Calculated properties

HSE03 predicts that Y3TiO6 in P-62m has a computed band gap of 0.00 eV. LDA gives NbS2 (niobium(IV) sulfide) in P-3m1 ((0001)-plane biaxial strain: +2%) a density of states within about 0.2 eV of the Fermi level of 0.627 states/eV per atom and a mean Fermi velocity of 4.352 10⁵ m/s.